Simulation summary

| formula | space group | functional | lowest optical phonon at the zone centre (negative if imaginary) [cm⁻¹] |
|---|---|---|---|
| Hg2ZnSe2Te | I-4m2 | GGA-PBEsol | 18.96 |
| Mn₅NiRh₄ | P3m1, trigonal | PET-OMat-S (machine-learned potential) | 50.69 |